DFT results

AlN (amorphous), one Ar atom, energetically preferred site in one glass model, centered 1.99 Å from the nearest atom of the unperturbed network, closest approach Ar–N at 2.60 Å, guest at rest by r2SCAN+rVV10 (remark: a learned potential made the glass; bonds of the glass change) -> q_Bader(Ar) -0.13 e, maximum displacement magnitude among the glass matrix atoms 0.71 Å, E_strain (glass) 0.36 eV
wurtzite GaN with Mg on 8.33% of the cation sites and Si on 8.33% of the cation sites, (0001) film at -2% biaxial strain, one quasi-random Ga40Mg4Si4N48 cell by r2SCAN+rVV10 (remark: not checked against measurements) -> cell length a 3.106 Å, lattice constant c 5.212 Å
fluorinated α-Al2O3(0001), with 10.2 F per nm², reaction AlCl2* + F* + SiCl4(g) → AlCl3* + SiFCl3(g) at a top Al atom (originally bonded to 3 F and 3 O), in a rebuilt form of the surface, 1.37 nm² cell by ωB97M-V//r2SCAN+rVV10 (remark: not checked against measurements; a state may be metastable; the starting site has a lower form; the surface has many rebuilt forms, and lower ones may exist) -> energy of reaction for ligand uptake 0.04 eV
the gas-phase abstraction MoO2F2 + CH3 → MoO2F + CH3F by ωB97X-D3(BJ) -> Δ_rS(298 K, 1 bar) 21.5 J/(mol K), ZPE contribution to the enthalpy of reaction 16.8 kJ/mol
aqueous cleavage of the Hf-O bond of Hf(OH)3-OY(OH)2(H2O) (a cluster model of doped or mixed HfO2) by HF2⁻, with 3 extra explicit water molecules and 1 M etchant, route where the new group first attaches to the metal by r2SCAN-D4/SMD//B3LYP-D4 (remark: this method missed its lab check; no saddle was found, so a constrained structure stands in for it; includes the metal's uptake of water; the metal may hold too few waters; forms with a further bridge, which can be much lower, were left out) -> ΔG(TS3, Hf–O cleavage) vs. separated reactants at 25 °C -97.6 kJ/mol
β-Si3N4(0001) with 6.0 NH2 and 6.0 NH per nm², C atom (in C2H7GaN; bonded to 3 H and C) of the adsorbed product of the step N-GaEt2* + NH3 → N-GaEt(NH2)* + C2H6 (earlier: GaEt3 binds at N-H and loses Et as C2H6), coverage 0.67 per nm² by HSE06 ΔSCF on r2SCAN+rVV10 geometries (remark: not checked against measurements; the product may have lower forms) -> shift in carbon 1s binding energy from that of carbon bonded to 3 H and one C in gaseous triethylgallium (TEG) -1.45 eV
zincblende GeSi, substitutional iron impurity at the silicon site (Fe_Si) by r2SCAN meta-GGA -> iron Bader net charge at a total defect charge of 0 0.43 e
decomposition of adsorbed Ti(CH3CH(CH2)CH3)Br3 to adsorbed Ti(CH3C(CH2)CH3)Br3 and an adsorbed hydrogen atom on the aluminum-terminated (110) surface of Al3Ti by r2SCAN+rVV10//rev-vdW-DF2 (remark: the same calculation in rev-vdW-DF2 missed its lab check; may include the slab's own magnetism; further bonds break past the saddle) -> activation energy (E_a) relative to the adsorbed reactant state 0.67 eV
free pair of neutral chlorine and technetium atoms, lowest electronic state obtained, classical binary collision, repulsive part of the potential only, energy in the centre-of-mass frame by scalar-relativistic ωB97M-V (remark: not checked against measurements) -> σ_m at 100 eV 3.82 Å², σ_m at 300 eV 2.38 Å², σ_m at 1000 eV 1.23 Å², σ_m at 3000 eV 0.594 Å²
bare Mo(110), acetic acid adsorbed, 1.12 nm² cell, gas at 10 Pa by transition-state theory on rev-vdW-DF2//r2SCAN+rVV10 (remark: this method missed its lab check on desorption; the adsorbed molecule has a nearly broken bond) -> common logarithm of the fraction of sites occupied by the intact molecule at equilibrium at 250 °C, disregarding reactions 0.0
rutile SnO2 (P42/mnm), vacancy of Sn next to interstitial H, charge -3, atom: O with 1 H at 0.99 Å and 2 Sn at 2.05 to 2.09 Å, 1.0 Å from the defect by r2SCAN meta-GGA -> ground-state q_Bader(O) -1.33 e, change in O Bader charge relative to the perfect crystal -0.04 e
SiMe3(NMe2) adsorbed on hydroxylated monoclinic HfO2(001), with 7.6 bridging OH per nm², coverage 0.95 × 10¹⁴ cm⁻², molecular state by rev-vdW-DF2//r2SCAN+rVV10 (remark: not checked against measurements) -> ΔE_ads (negative means binding) -0.85 eV